Crystal & Symmetry & System & Method & Remark & Core-level O 1s binding-energy shift (relative to the same site in the perfect crystal) [eV] & Core-level O 1s binding-energy shift (relative to the mean over O's sites in the perfect crystal) [eV] \\
\hline
IGZO & P2/m & Hf$_{\mathrm{In}}$-V$_{\mathrm{In}}$ associate, Ga and Zn ordered in rows, charge -2, on the In site with 6 O at 2.15 to 2.21 Å and the In site with 6 O at 2.17 to 2.23 Å, atom: O with 1 Zn at 1.92 Å, 1 Hf at 1.97 Å and 1 In at 2.13 Å, 2.0 Å from the defect & PBEsol ΔSCF on r²SCAN geometries & such values missed their lab check & -0.94 & -1.17 \\